First-principles data

| Formula | Symmetry | System | Method | Remark | Isotropic ²⁷Al hyperfine coupling a [MHz] | Axial ²⁷Al hyperfine coupling b (A∥ = a + 2b) [MHz] |
|---|---|---|---|---|---|---|
| α-Al2O3 | R-3c | Ca–Si defect pair (Ca(Al)–Si(Al)), charge +2, spin 1, about C1 symmetry, nucleus: Al with 6 O at 1.80 to 2.20 Å, 2.2 Å from the atom with the most spin | DD-PBE0 on HSE06 geometries | the isotropic part lacks core polarization | -12.9 | 0.29 |
| wurtzite AlN | - | Sc–vacancy defect pair (Sc(Al)–V(N)), charge -1, spin 1, about Cs symmetry, nucleus: Al with 4 N at 1.89 to 1.90 Å, 4.84 Å from the atom with the most spin | r²SCAN on HSE06 geometries | the isotropic part lacks core polarization | 8.46 | 0.74 |